Computed values

Q: What does rev-vdW-DF2 give for AlH2Br* → AlH2* + Br* on the Al-terminated Al3Ti(110) surface (remark: this method missed its lab check; the top lies below the separated reactants or products)?
A: The reaction barrier measured from the adsorbed reactant is 0.21 eV and the transition-state level on the energy profile, with the gas-phase reactant as zero is -1.75 eV.

Task: estimate the optB88-vdW//rev-vdW-DF2 result for the bond scission of adsorbed CH3CH(CH3)CHC(CH3)CH3 that gives CH3C(CH3)CHC(CH3)CH3* and H* on ruthenium (10-15) (remark: not checked against measurements).
Answer: Δ_rE for separately adsorbed species -0.60 eV

Q: What does r²SCAN give for an arsenic vacancy defect in cubic GaAs (in its lowest form at each charge)?
A: The one third of the trace of the isotropic elastic dipole tensor, Tr(P)/3, in the +3 charge state with the Fermi energy at the valence-band edge (positive if the defect expands the lattice) is 11.5 eV.

Q: What does RPBE-D3//r2SCAN+rVV10 give for NbCl5 adsorbed on the fluorinated m-HfO2(-111) surface with a surface F density of 18.3 nm⁻² (coverage 0.76 per nm², intact) (remark: not checked against measurements; partly dissociated, with a bond stretched by over 18%; the surface is metastable, as it has a lower form; a bond of the surface opens)?
A: The E_slab+ads − E_slab − E_ads,free is -1.13 eV.